tetragonal LaVO₄, interstitial helium atom
functional: DFT (r2SCAN)
binding energy of an extra helium atom to the host lattice: -0.68 eV
change in cell volume induced by one extra helium atom: 2.5 Å³
net cell magnetic moment change ΔM for one added He atom: 0.00 μB

Mg₄Rh₅Hg₂ [I4/mmm]
functional: DFT (r2SCAN)
computed band gap: 0.0 eV

K₄MnNb₂Te₈ [P-1]
functional: r²SCAN+rVV10
heat of formation: -0.8 eV/atom

ThCoGe2 [Cmcm]
functional: DFT (r2SCAN)
V/N: 18 Å^3/atom

TiSn₃O₈ [P2/c]
functional: G0W0 with the Bethe-Salpeter equation (from r²SCAN)
computed optical bandgap at the G0W0/BSE level: 3.82 eV
G0W0-BSE energy of the first direct exciton: 3.82 eV
computed electron–hole binding energy counted in the optical gap E_opt: 0.43 eV

LiCa₃AlAs₂Se₂ [P2/m]
functional: r²SCAN+rVV10
mass per unit volume: 3.70 g/cm3
energy relative to the most stable decomposition products: -24 meV/atom
cohesive energy (E_coh): 4.23 eV/atom

LiCoV₄O₈ [R-3m]
functional: DFT (r2SCAN)
highest magnetic moment on any atom: 2.36 μB
saturation magnetisation μ_0M_s: 0.33 T
modulus of the electron spin polarization P(E_F): 100 %
ferromagnetic stabilization energy relative to the lowest competing magnetic order: -57 meV per magnetic atom

Ti₇N₆ [R-3]
functional: DFT (r2SCAN)
heat of formation: -1.9 eV/atom